Computed values

1. rhombohedral F6SrTc (space group R-3m, no. 166): r²SCAN conduction-band density-of-states effective mass 8.4 m_e, CB effective density of states at room temperature 6.2e+20 per cm³, energy distance to the next-lowest conduction band with the same spin orientation 0.01 eV, separation between Ec↑ and Ec↓ 1.43 eV, hole eff. mass 15 m_e, density-of-states mass md* for holes 14 m_e
2. triclinic ClCsF8H2 (space group P-1, no. 2): r²SCAN shifted to the HSE06 gap index of refraction at 33° to the a-axis for a wavelength of 589 nm 1.64, index of refraction at 589 nm for light polarized 15° from the c-axis 1.67, index of refraction at 589 nm along a principal axis tilted 38° from b 1.71